Simulation summary

| Compound | Space group | Method | DOS at the Fermi level [per eV per atom] |
|---|---|---|---|
| cubic Co2ZnAl | No. 225 | r2SCAN | 0.31 |
| rhombohedral Sc8Ge3Se4S | No. 166 | r2SCAN | 0.25 |